Calculated properties

rev-vdW-DF2//r2SCAN+rVV10 predicts that the etch step (*O)3Si(OH) + HF(g) → (*O)2SiF(OH) + *OH (HF breaking the Si-O back bond) on SiO2(101) (α-cristobalite) with a surface hydroxyl density of 4.9 nm⁻² in the form of single silanols (1.63 nm² surface cell) (remark: not checked against measurements) has an adsorption energy of the reactant in the initial state, negative when bound of -0.65 eV, a reaction energy ΔEr from the isolated reactants to the product of 0.25 eV and a best-site reaction energy, ΔEr, with the separated reactants as the zero of energy of -0.34 eV. ωB97M-V//r2SCAN+rVV10 with a CCSD(T) cluster correction gives the reaction Ge2H6(g) + H* → GeH3* + GeH4(g) (exchange with a surface group; the two bonds swap partners) at a surface Si atom on H-terminated Si(001)-(2×1) under −3.0% in-plane strain (2.22 nm² surface cell) (remark: not checked against measurements) a ΔE_ads before reaction (negative if bound) of -0.42 eV, an E(separated products) − E(separated reactants) of -0.18 eV, an energy of the adsorbed products relative to the separated reactants, before desorption of -0.40 eV and an energy required to desorb the gaseous product of 0.22 eV.